First-principles data

| formula | symmetry | case | theory | remark | Voronoi spin population of the atom [electrons] |
|---|---|---|---|---|---|
| HfO2 | Pca21 | Al–vacancy defect pair (AlHf–VO), charge 0, spin 1/2, on the O site with 4 Hf at a mean 2.18 Å, about C1 symmetry, nucleus: Hf with 6 O at 2.03 to 2.22 Å, 3.5 Å from the atom with the most spin | DD-PBE0 on HSE06 geometries | the electron may be partly the host's own | 0.212 |
| diamond cubic Si | Fd-3m | C–In defect pair (CSi–InSi), charge 0, spin 1/2, about Cs symmetry, nucleus: In with 1 C at 2.31 Å and 3 Si at 2.56 to 2.61 Å, part of the defect, 2.61 Å from the atom with the most spin | DD-PBE0 on HSE06 geometries | the cell is far too small for this state | 0.048 |
| 4H-SiC | P63mc | Cl–P defect pair (ClC–PSi), 4H polytype, charge -1, spin 1/2, on the hexagonal site of C and the quasi-cubic site of Si, about C1 symmetry, nucleus: P with 3 C at 1.80 to 1.81 Å and 3 Si at 2.47 to 2.48 Å, part of the defect, 4.19 Å from the atom with the most spin | PBEsol on HSE06 geometries | - | 0.007 |
| alpha-quartz SiO2 | P3221 | C–K defect pair (C_O–K_i), charge 0, spin 1/2, about C1 symmetry, nucleus: Si with 3 O at 1.61 to 1.65 Å and 1 C at 1.84 Å, part of the defect, 1.84 Å from the atom with the most spin | DD-PBE0 on HSE06 geometries | - | 0.021 |